Simulation summary

oxygen interstitial (O_i) in a-In-Ga-Zn-O with In:Ga:Zn = 1:2:1, site-averaged / r2SCAN + transition-state theory (remark: a learned potential made the glass; not checked against measurements; it may sooner change its charge at some sites; a lower hop is often missed) / log₁₀(k/s⁻¹) for the lowest-barrier hop of the excess oxide ion, q = -2, 100 °C: 2.0 / log₁₀(k/s⁻¹) for the lowest-barrier hop of the excess oxide ion, q = -2, 250 °C: 5.2 / log₁₀(k/s⁻¹) for the lowest-barrier hop of the excess oxide ion, q = -2, 400 °C: 7.0
IGZO (space group P2/m), lithium-fluorine pair ($\mathrm{Li_{Zn}}$–$\mathrm{F_{i}}$), cation-ordered cell, M = 3 μB at charge +1, M = 2 μB at charge 0, metastable structure in charge state 0 / HISS + one-dimensional multiphonon theory with HSE06 coupling (remark: the same atoms are lower as another defect; from an extrapolated curve; other routes probably dominate; such values missed their lab check badly, and real capture can be far faster) / direct non-radiative multiphonon capture cross-section for electrons at 300 K, defect initially in charge state +1: 1.9e-22 cm²
a-GaZnO (Ga:Zn = 1:5), O atom (bonded to 4 Zn; 3.25 Å from the defect) at interstitial H (charge -1; as a hydroxyl; nearest metals Zn at 2.3 Å, Zn at 2.4 Å, Zn at 2.5 Å, Ga at 2.5 Å and Zn at 2.7 Å) / r2SCAN meta-GGA (remark: not checked against measurements; a learned potential made the glass; metals trap two of the electrons, and in HSE06 such forms are almost never as stable as charge +1; includes a lasting rearrangement of the glass; without the cell's charged background, about 0.2 eV higher per unit of positive charge; with the core hole its sign may differ) / ΔE$_B$(O 1s, initial state) with respect to the pristine-film O average: 0.15 eV / O 1s binding energy shift in the initial-state approximation, relative to the same atom without the defect: -0.09 eV
an O vacancy near the interface of amorphous SiO2 on β-Ga2O3(-201), 5.1 Å into the amorphous SiO2 from interface 1, total charge 0, reaction: Si-Si + H2 → Si-H + H-Si / r2SCAN+rVV10 (remark: one path at one site in one model; not checked against measurements) / backward barrier: 2.53 eV
GaN(0001), with three Cl for every four top Ga atoms, one impact of a neutral 50 eV Ar atom, incident along the normal, aimed at a point 0.1 Å from the highest atom, which is Cl, on a line that passes 0.13 Å from Cl 2.1 Å above the top and 0.40 Å from Ga at the top, slab at 0 K, depths below the host's highest atom, negative above it / r2SCAN molecular dynamics (remark: one trajectory, not a mean) / PE gain (t = 42.9 fs): 12.14 eV / PE gain (t = 62.2 fs): 20.73 eV / PE gain (t = 82.4 fs): 24.65 eV / PE gain (t = 103.3 fs): 31.45 eV / PE gain (t = 124.3 fs): 31.50 eV / PE gain (t = 165.5 fs): 29.02 eV
amorphous In-Ga-Zn oxide (In:Ga:Zn = 2:3:1), In atom (bonded to 5 O; 2.74 Å from the defect) at interstitial H (charge +1; as a hydroxyl; nearest metals Ga at 2.6 Å, Zn at 2.6 Å, In at 2.7 Å, In at 2.7 Å and In at 2.7 Å) / HSE06 on r2SCAN geometries (remark: such values missed their lab check, which had only other elements; a learned potential made the glass; the structure isn't a minimum in HSE06; includes a lasting rearrangement of the glass) / nuclear quadrupole interaction constant C_Q(¹¹⁵In): 247 MHz
monoclinic ZrO2 (space group P21/c), Ti on Zr's site next to a vacancy of O, charge +1, spin 1/2, on the O site with 3 Zr at a mean 2.09 Å, about C1 symmetry, nucleus: Zr with 7 O at 2.07 to 2.31 Å, 3.34 Å from the atom with the most spin / DD-PBE0 on HSE06 geometries (remark: hardly checked against measurements for such a metal; the isotropic part is numerically unsure by about 3 MHz; the isotropic part lacks core polarization) / isotropic component of the ⁹¹Zr hyperfine tensor: -6.24 MHz
reaction SiH$_2$I$_2$* → SiH$_2$I* + I* on Ni-terminated δ-Ni$_2$Si(100) (axes b < a < c) precovered with 2.9 CH$_2$CHCH$_2$ per nm², in-plane cell area 1.05 nm² / r2SCAN+rVV10//rev-vdW-DF2 (remark: the same calculation in rev-vdW-DF2 missed its lab check on clean surfaces' barriers; the layer rearranges into a higher form than its reference, and a lower one may exist; it may split as it lands; the barrier may be too high, as the path starts above the reactants' lowest state; the saddle has no imaginary mode on a rigid slab; the barrier may be too low, as DFT didn't follow the whole path) / activation barrier relative to the adsorbed reactant: 0.84 eV